Simulation summary

BrCl2P [No. 62] was studied in PBE+D3, where its crystal density equals 2.53 g/cm^3. AgCd [No. 227] was studied in DFT (r2SCAN), where its crystal density equals 9.73 g/cm^3, its E_hull (compound itself excluded from the hull) equals 34 meV atom⁻¹, its atomisation energy per atom equals 2.00 eV/atom and its N(E_F) equals 0.24 per eV per atom. I2Mo2Se [No. 1] was studied in DFT (r2SCAN), where its crystal density equals 5.98 g/cm^3, its E_hull (compound itself excluded from the hull) equals 6 meV atom⁻¹ and its atomisation energy per atom equals 3.76 eV/atom. Within DFT (r2SCAN), Ga2In3Na8Tl3 [No. 160] is found to have a crystal density of 5.55 g/cm^3, an atomisation energy per atom of 1.90 eV/atom and a N(E_F) of 0.18 per eV per atom. AsLiMn2O6 [No. 2] was studied in r2SCAN+U, where its crystal density equals 4.40 g/cm^3 and its E_hull (compound itself excluded from the hull) equals 15 meV atom⁻¹. FeLiO4Ti [No. 74] was studied in DFT (r2SCAN), where its crystal density equals 3.95 g/cm^3 and its atomisation energy per atom equals 5.68 eV/atom. KVNiAs2 [P4/nmm] was studied in DFT (r2SCAN), where its crystal density equals 4.64 g/cm^3, its atomisation energy per atom equals 3.69 eV/atom and its N(E_F) equals 0.438 per eV per atom. Within DFT (r2SCAN), B2FeRh2Y [No. 191] is found to have a crystal density of 8.19 g/cm^3, an E_hull (compound itself excluded from the hull) of 78 meV atom⁻¹, an atomisation energy per atom of 5.93 eV/atom and a N(E_F) of 0.35 per eV per atom. Within DFT (r2SCAN), TlScZrS6 [C2/m] is found to have a crystal density of 4.40 g/cm^3, an E_hull (compound itself excluded from the hull) of 31 meV atom⁻¹ and an atomisation energy per atom of 4.59 eV/atom. When SiV3 (Cr3Si type, Pm-3n) is measured, the density is 5.69 g/cm³. SiV3 [No. 194] was studied in DFT (PBE), where its crystal density equals 5.67 g/cm^3, its E_hull (compound itself excluded from the hull) equals 176 meV atom⁻¹, its atomisation energy per atom equals 5.47 eV/atom and its N(E_F) equals 1.28 per eV per atom. Within r2SCAN+rVV10, CdGeLi3 [No. 160] is found to have a crystal density of 4.23 g/cm^3, an E_hull (compound itself excluded from the hull) of 35 meV atom⁻¹, an atomisation energy per atom of 2.35 eV/atom and a N(E_F) of 0.21 per eV per atom. Within r2SCANh, BiH3La2 [No. 140] is found to have a crystal density of 7.03 g/cm^3 and an E_hull (compound itself excluded from the hull) of 53 meV atom⁻¹. LaN3Rb2Te2 [No. 164] was studied in r2SCAN+rVV10, where its crystal density equals 3.91 g/cm^3 and its atomisation energy per atom equals 4.12 eV/atom. Br3InK [No. 147] was studied in r2SCAN+rVV10, where its crystal density equals 3.92 g/cm^3, its E_hull (compound itself excluded from the hull) equals -29 meV atom⁻¹ and its atomisation energy per atom equals 2.99 eV/atom. Within r2SCAN+D4, AlBr4Hg4 [No. 2] is found to have a crystal density of 6.82 g/cm^3. Cs2NaAlAs2 [Ibam] was studied in DFT (PBE), where its crystal density equals 3.96 g/cm^3, its E_hull (compound itself excluded from the hull) equals -54 meV atom⁻¹ and its atomisation energy per atom equals 2.55 eV/atom. CuOSeY [No. 166] was studied in r2SCAN+rVV10, where its crystal density equals 6.21 g/cm^3, its E_hull (compound itself excluded from the hull) equals 54 meV atom⁻¹ and its atomisation energy per atom equals 5.68 eV/atom. Within DFT (r2SCAN), Au2Er2In [No. 127] is found to have a crystal density of 12.38 g/cm^3, an E_hull (compound itself excluded from the hull) of -19 meV atom⁻¹ and a N(E_F) of 0.57 per eV per atom. NbO6Rb2Ta [No. 25] was studied in DFT (r2SCAN), where its crystal density equals 5.54 g/cm^3, its E_hull (compound itself excluded from the hull) equals 22 meV atom⁻¹ and its atomisation energy per atom equals 6.06 eV/atom. Al2CeNi4Th [No. 187] was studied in DFT (r2SCAN), where its crystal density equals 8.02 g/cm^3, its E_hull (compound itself excluded from the hull) equals 20 meV atom⁻¹, its atomisation energy per atom equals 4.99 eV/atom and its N(E_F) equals 0.67 per eV per atom. FeI4K [No. 88] was studied in r2SCAN+U, where its crystal density equals 3.80 g/cm^3 and its E_hull (compound itself excluded from the hull) equals 44 meV atom⁻¹. Li6O7Zn4 [No. 146] was studied in DFT (r2SCAN), where its crystal density equals 4.06 g/cm^3, its E_hull (compound itself excluded from the hull) equals 39 meV atom⁻¹ and its atomisation energy per atom equals 3.87 eV/atom. HfFe4Si3 [R-3m] was studied in DFT (PBE), where its crystal density equals 8.61 g/cm^3, its E_hull (compound itself excluded from the hull) equals 82 meV atom⁻¹, its atomisation energy per atom equals 5.44 eV/atom and its N(E_F) equals 0.17 per eV per atom. Within DFT (r2SCAN), CsO4PbTa [No. 8] is found to have a crystal density of 7.65 g/cm^3, an E_hull (compound itself excluded from the hull) of 69 meV atom⁻¹ and an atomisation energy per atom of 5.59 eV/atom. Within DFT (r2SCAN), Na2S2Zn [No. 72] is found to have a crystal density of 2.79 g/cm^3, an E_hull (compound itself excluded from the hull) of 10 meV atom⁻¹ and an atomisation energy per atom of 3.08 eV/atom. Within r2SCAN+rVV10, CuGa2LiSe4 [No. 7] is found to have a crystal density of 4.92 g/cm^3, an E_hull (compound itself excluded from the hull) of 10 meV atom⁻¹ and an atomisation energy per atom of 3.62 eV/atom. Within DFT (r2SCAN), AgCdF5 [No. 15] (NSP calculation) is found to have a crystal density of 4.64 g/cm^3. NaCo3O6·2H2O [C2/m] was studied in r2SCAN+U, where its crystal density equals 3.88 g/cm^3 and its E_hull (compound itself excluded from the hull) equals 95 meV atom⁻¹. Within DFT (r2SCAN), Ba3Er4O9 [No. 146] is found to have a crystal density of 7.69 g/cm^3 and an E_hull (compound itself excluded from the hull) of -1 meV atom⁻¹. Within DFT (PBE), CrF6NaV [No. 163] is found to have a crystal density of 3.62 g/cm^3, an E_hull (compound itself excluded from the hull) of 66 meV atom⁻¹ and an atomisation energy per atom of 4.58 eV/atom. K3PrS3 [No. 167] was studied in DFT (r2SCAN), where its crystal density equals 2.96 g/cm^3. Li2MnAlH6 [P21/c] was studied in DFT (r2SCAN), where its crystal density equals 2.41 g/cm^3, its E_hull (compound itself excluded from the hull) equals 140 meV atom⁻¹ and its atomisation energy per atom equals 2.51 eV/atom.